First-principles data

1. Sr₂GaO₄ (I4/mmm, tetragonal): GGA-PBEsol computed band gap Eg 0.00 eV